La2Ni3AgGe4 (lanthanum nickel silver germanide) (#115) | r2SCAN | NN Ni–Ge separation: 2.40 angstrom | NN Ag–Ge separation: 2.56 angstrom | NN La–Ge separation: 3.21 angstrom
Cr4Mn5 (I4/mmm) | r2SCAN | dNN(Cr–Cr): 2.63 angstrom | dNN(Mn–Mn): 2.63 angstrom